We ran r2SCAN on cubic SrPdSi (space group No. 198) and found that its energy of formation is -0.81 eV per atom.
When a two-dimensional (2D) nanosheet of monoclinic Nb3WSe8 (space group No. 8) (1-layer) is calculated with r2SCAN+D3(BJ), the energy of formation is -0.79 eV per atom.
When rhombohedral ordered Sn0.4Ge0.6Te (space group No. 160) is calculated with LDA, the energy of formation is -0.17 eV per atom.
When monoclinic Hf2FeCo6 (space group No. 12) is calculated with r2SCAN, the energy of formation is -0.22 eV per atom.
When orthorhombic BaCdS2 (space group No. 62) is calculated with HSE06 (remark: doubtful: it includes the strain energy of another functional's geometry), the energy of formation is -1.53 eV per atom.
We ran RPA@r2SCAN on tetragonal CaTiO3 and found that its energy of formation is -3.36 eV per atom. In the lab, CaTiO3 (perovskite, orthorhombic, Pnma) shows a formation enthalpy of -1661 kJ/mol (298 K).
When tetragonal SrIr2Ge2 (space group No. 139) is calculated with rVV10 (remark: doubtful: it includes the strain energy of another functional's geometry), the energy of formation is -0.60 eV per atom.
When triclinic Ba2Sr2Ca3 (space group No. 2) is calculated with r2SCAN, the energy of formation is 0.03 eV per atom.
We ran LDA on tetragonal Sc4CSn2 (space group No. 139) (remark: doubtful: it includes the strain energy of another functional's geometry) and found that its energy of formation is -0.81 eV per atom.
We ran vdW-DF2 on monoclinic MgAg8Sn2 (space group No. 12) (remark: doubtful: it includes the strain energy of another functional's geometry) and found that its energy of formation is 0.12 eV per atom.
We ran PET-OMat-S (machine-learned potential) on WReTe4 (space group P-1) (remark: doubtful: it includes the strain energy of another functional's geometry) and found that its energy of formation is -0.07 eV per atom.
When monoclinic NaAgF2 (space group No. 12) is calculated with SevenNet-l3i5 (machine-learned potential), the energy of formation is -1.90 eV per atom.